Simulation summary

[TASK] an O vacancy with added H near the interface of Al2O3 on As-terminated In0.5Ga0.5As(001), 1.0 Å into the amorphous Al2O3 from interface 1, the upper As-terminated (001) face of In0.5Ga0.5As against Al2O3 (remark: one site in one model; one charge is only metastable; the same calculation in HSE06 missed its lab check): transition level above valence band of In0.5Ga0.5As (+1/0) = 1.02 eV